Simulation summary

At the SCAN+rVV10 level, I substituting for Te (site 3 of 3) in SiTe (P-3m1) (1 in 24) shows a substitutional energy of 0.32 eV.
At the PBEsol level, CGeSi(100) (I-4m2, No. 119) (5.0-Å-thick slab) shows a surface energy of 1.51 J/m².